AuY₂ in Pnma, no. 62 was studied in DFT-r2SCAN, where its DOS(EF) (with SOC) equals 0.75 per eV per atom.
Within DFT-r2SCAN, Ta2Ru in P-3m1 is found to have a DOS(EF) (with SOC) of 0.35 per eV per atom and an atomisation energy per atom including spin-orbit effects of 7.39 eV atom⁻¹.
Within DFT-r2SCAN, CrNi8Ir2 in C2/m is found to have a DOS(EF) (with SOC) of 1.12 per eV per atom and an atomisation energy per atom including spin-orbit effects of 4.78 eV atom⁻¹.
Within DFT-r2SCAN, Sr₂Pd₆GeBi in C2/m, no. 12 is found to have a DOS(EF) (with SOC) of 0.42 per eV per atom.
Within DFT-r2SCAN, Ir₃RhY₂ in R-3m, no. 166 is found to have a DOS(EF) (with SOC) of 0.61 per eV per atom and an atomisation energy per atom including spin-orbit effects of 6.29 eV atom⁻¹.
Within DFT-r2SCAN, CuPdSnS4 in Imma is found to have a DOS(EF) (with SOC) of 0.27 per eV per atom.
PtMg₂Sr₂ in C2/c, no. 15 was studied in DFT-r2SCAN, where its DOS(EF) (with SOC) equals 0.64 per eV per atom.
Within DFT-r2SCAN, CuVSb in P4/nmm, no. 129 is found to have a DOS(EF) (with SOC) of 0.60 per eV per atom.
Within DFT-r2SCAN, Mg2PdPt3Si4 in P-4m2 is found to have a DOS(EF) (with SOC) of 0.42 per eV per atom.
Within DFT-r2SCAN, Sn₂PtIrMg₄ in P-6m2, no. 187 is found to have a DOS(EF) (with SOC) of 0.16 per eV per atom.
Within r²SCAN+rVV10, AgAu2AlTe4 in I-42m is found to have a DOS(EF) (with SOC) of 0.55 per eV per atom.
Within DFT-r2SCAN, Zn₂Au₈Si in Cm, no. 8 is found to have a DOS(EF) (with SOC) of 0.22 per eV per atom.
Sn₁₃Pd₄Ca₇ in P4/m, no. 83 was studied in DFT-r2SCAN, where its DOS(EF) (with SOC) equals 0.38 per eV per atom.
Within DFT-r2SCAN, Sn₃Ca₂Sr₅N₂ in Cmmm, no. 65 is found to have a DOS(EF) (with SOC) of 0.15 per eV per atom.
Within DFT-r2SCAN, OsYRb₂O₆ in Fm-3m, no. 225 is found to have a DOS(EF) (with SOC) of 0.34 per eV per atom and an atomisation energy per atom including spin-orbit effects of 5.14 eV atom⁻¹.
Within r²SCAN+U+rVV10, Mn2I5Br in Pm is found to have a DOS(EF) (with SOC) of 0.18 per eV per atom.
Zr2Te3 in R-3c was studied in r²SCAN+rVV10, where its DOS(EF) (with SOC) equals 0.57 per eV per atom.
Within DFT-r2SCAN, Co₆Nb₄Ta₃ in R-3m, no. 166 is found to have a DOS(EF) (with SOC) of 0.93 per eV per atom and an atomisation energy per atom including spin-orbit effects of 5.95 eV atom⁻¹.
Within r²SCAN+rVV10, PaY₃Tl₄Te₈ in R-3m, no. 166 is found to have a DOS(EF) (with SOC) of 0.22 per eV per atom.
CuFe₅Hf₆ in Immm, no. 71 was studied in DFT-r2SCAN, where its DOS(EF) (with SOC) equals 0.44 per eV per atom and its atomisation energy per atom including spin-orbit effects equals 5.38 eV atom⁻¹.
Within r²SCAN+rVV10, GaCu₂Te₂Se in Cc, no. 9 is found to have a DOS(EF) (with SOC) of 0.39 per eV per atom.
ordered IrSn₀.₂₅Si₀.₇₅ in Pm, no. 6 was studied in DFT-r2SCAN, where its DOS(EF) (with SOC) equals 0.49 per eV per atom.
Within DFT-r2SCAN, Sn₄NiCa₃ in Pmmn, no. 59 is found to have a DOS(EF) (with SOC) of 0.52 per eV per atom.
FeBa₃Sb₂O₉ in C2/m, no. 12 was studied in r²SCAN+U, where its DOS(EF) (with SOC) equals 0.08 per eV per atom.
Within DFT-r2SCAN, Ta3CP in Cmcm is found to have a DOS(EF) (with SOC) of 0.48 per eV per atom and an atomisation energy per atom including spin-orbit effects of 7.47 eV atom⁻¹.
HfScY₂P₄ in P2/m, no. 10 was studied in DFT-r2SCAN, where its DOS(EF) (with SOC) equals 0.20 per eV per atom and its atomisation energy per atom including spin-orbit effects equals 5.69 eV atom⁻¹.
Bi₃Sb in R3m, no. 160 was studied in r²SCAN+rVV10, where its DOS(EF) (with SOC) equals 0.06 per eV per atom.
Within DFT-r2SCAN, Cu₉Pt₂Pd in P4/mmm, no. 123 is found to have a DOS(EF) (with SOC) of 0.41 per eV per atom.
Co₂FeTa in P4/mmm, no. 123 was studied in DFT-r2SCAN, where its DOS(EF) (with SOC) equals 0.62 per eV per atom and its atomisation energy per atom including spin-orbit effects equals 5.38 eV atom⁻¹.
Within DFT-r2SCAN, PtSrBaO₄ in I4mm, no. 107 is found to have a DOS(EF) (with SOC) of 0.10 per eV per atom.
Within DFT-r2SCAN, Sc₆PTe₃Se₂ in C2/m, no. 12 is found to have a DOS(EF) (with SOC) of 0.52 per eV per atom.
Within DFT-r2SCAN, BiAgTeO₆ in P-31c, no. 163 is found to have a DOS(EF) (with SOC) of 0.11 per eV per atom.